Simulation summary

crystal, space group, system, functional, remark, result
monoclinic HfO2, No. 14, "In-for-Hf substitution adjacent to an In-for-Hf substitution, ground-state configuration in each charge state", r2SCAN meta-GGA, not checked against measurements, "relaxation volume in charge state 0 6.5 Å^3; formation energy sensitivity to equibiaxial tensile strain in the (001) plane for the defect with charge 0, ∂E_form/∂ε -120 meV/%; dE_f/dε (uniaxial stress ∥ [100], tensile ε > 0, q = 0) -59 meV/%"
diamond cubic Si, No. 227, "Se on a lattice site adjacent to O in an interstitial position, ground-state configuration in each charge state", r2SCAN meta-GGA, -, "relaxation volume at charge +2, Fermi level at the top of the valence band 17.1 Å^3; relaxation volume of the defect with charge +2, electron chemical potential at the CBM 11.5 Å^3; minimum dE_f/dε over defect orientations for biaxial tensile strain in the (001) plane, q = +2, EF at the VBM -134 meV/%; upper bound over defect orientations of the formation energy change per unit tensile biaxial strain in the (001) plane, charge +2, Fermi level at VBM -126 meV/%; lowest slope of formation energy vs. tensile strain among defect orientations, uniaxial stress along [110], charge +2, Fermi level at the valence band maximum -116 meV/%; max. dE_f/dε over orientations (uniaxial stress ∥ [110], tensile ε > 0, q = +2, EF = E_VBM) -10 meV/%"
4H-SiC, -, "Be-for-Si substitution adjacent to a F-for-C substitution, ground-state configuration in each charge state", r2SCAN meta-GGA, not checked against measurements, "relaxation volume at charge -1, Fermi level at the top of the valence band 2.4 Å^3; relaxation volume of the defect with charge -1, electron chemical potential at the CBM 2.0 Å^3; linear strain dependence of the formation energy under in-plane biaxial tension on (001), defect charge -1, Fermi level pinned at the valence band edge 56 meV/%; lowest slope of formation energy vs. tensile strain among defect orientations, uniaxial stress along [100], charge -1, Fermi level at the valence band maximum -39 meV/%; max. dE_f/dε over orientations (uniaxial stress ∥ [100], tensile ε > 0, q = -1, EF = E_VBM) 146 meV/%"
corundum (Al2O3), -, "Hf-for-Al substitution adjacent to a Mg-for-Al substitution, ground-state configuration in each charge state", HSEsol, not checked against measurements, "relaxation volume in charge state 0 13.7 Å^3; formation energy sensitivity to equibiaxial tensile strain in the (001) plane for the defect with charge 0, ∂E_form/∂ε -377 meV/%; strain derivative of the defect formation energy for uniaxial stress along [100] (tensile strain positive), charge state 0, minimum over defect orientations -142 meV/%; strain derivative of the defect formation energy for uniaxial stress along [100] (tensile strain positive), charge state 0, maximum over defect orientations -125 meV/%"